{"compound": "AuZnI3", "space_group": "C2/m", "method": "r2SCAN+rVV10", "remark": "doubtful: the cell's symmetry or starting geometry may have kept it from a lower structure", "average nearest-neighbor distance at the 3-coordinate Au site [Å]": 2.715}
{"compound": "AlAsSiS", "space_group": "P3m1", "system": "under biaxial strain of -1% in the (0001) plane", "method": "PET-OMAD-S+D3(BJ) (machine-learned potential)", "volume [Å³ per atom]": 20.4}
{"compound": "HfZr5C6", "space_group": "C2/m", "system": "under biaxial strain of +0.75% in the (100) plane", "method": "PET-OMAD-S (machine-learned potential)", "energy difference ΔE with respect to the unstrained lattice [meV per atom]": 1.677, "avg. in-plane stress (+ = tension) [GPa]": 2.991}
{"compound": "Sr2CoO2Cl2", "space_group": "I4/mmm", "method": "rev-vdW-DF2", "volume [Å³ per atom]": 17.4}
{"compound": "CaCe2O4", "space_group": "Fd-3m", "method": "r²SCAN", "total magnetic moment per atom [Bohr magnetons per atom]": 0.29}
{"compound": "MgLi2PbS4", "space_group": "I-42m", "method": "r²SCAN", "elastic constant C33 [GPa]": 46.97, "elastic constant C44 [GPa]": 22.44, "Poisson's ratio (Hill)": 0.316, "aggregate compressional wave velocity V_P [km/s]": 4.241, "S-wave velocity of the polycrystalline material [km/s]": 2.200, "Debye temperature from elastic constants [K]": 258.4}
{"compound": "Ge2Se5", "space_group": "C2/m", "method": "GGA-PBEsol", "volume [Å³ per atom]": 24.2}
{"compound": "CaAuHg3", "space_group": "I4mm", "method": "r²SCAN", "lowest zone-center optical phonon frequency (negative if imaginary) [1/cm]": 22.99}